First-principles data

orthorhombic MgSn4GeO6 [No. 25] | rev-vdW-DF2 (remark: doubtful: it includes the strain energy of another functional's geometry) | energy of mixing from MgSn5O6 and MgGe5O6 in the Pmm2 structure: 4.671 meV/atom